Computed values

hybrid DFT (HSE06) run on YAl3N4 in Cm (remark: or more) finished: largest principal hole effective mass (HSE06) = 50 m_e
hybrid DFT (HSE06) run on AgCdInS₃ in Cm (remark: or more) finished: largest principal hole effective mass (HSE06) = 50 m_e